{"formula": "reaction HI* + O* → OH* + I* on W(110)", "xc": "harmonic transition-state theory on optB88-vdW//rev-vdW-DF2", "remark": "the same calculation in rev-vdW-DF2 missed its lab check on barriers", "log10 of the forward rate constant in s⁻¹ (200 °C, per site at unit coverages)": 11.0, "log10 of the forward rate constant in s⁻¹ (300 °C, per site at unit coverages)": 11.3, "log10 of the forward rate constant in s⁻¹ (400 °C, per site at unit coverages)": 11.5, "log10 of the backward rate constant in s⁻¹ (300 °C, per site at unit coverages)": 3.0}
{"formula": "Ru(EtCp)(dmpd) adsorbed on Ru(0001) precovered with 1.3 dmpd per nm²", "case": "1.59 nm² cell, dmpd: 2,4-dimethylpentadienyl", "xc": "r2SCAN+rVV10//rev-vdW-DF2", "remark": "the same calculation in rev-vdW-DF2 missed its lab check on clean surfaces", "adsorption energy (negative if bound) [eV]": -1.49}